Simulation summary

According to rSCAN, vacancy-ordered double perovskite Cs$_2$TeBr$_6$ has a conduction-band effective mass of 0.45 m₀.